DFT results

With TM, we obtain for LiAlI4 in #82 a volume of 37.7 Å³/atom. Calculations on ordered Hg0.4Zn0.6S0.4Te0.6 in #160 (shear strain of +1.5% between the [1-100] and [11-20] directions) with DFT (r2SCAN) yield a mean distance to the nearest neighbour of 2.526 Å, a shortest distance from S to its first shell of neighbours of 2.313 Å and a longest distance from S to its first shell of neighbours of 2.602 Å. Calculations on SrAg4P2 in #166 with hybrid DFT (HSE06) yield an energy of formation of -0.33 eV/atom. With hybrid DFT (HSE06), we obtain for HfTiN2O in #107 (ε_biax = +0.8% in the (110) plane) a calculated band gap of 2.13 eV.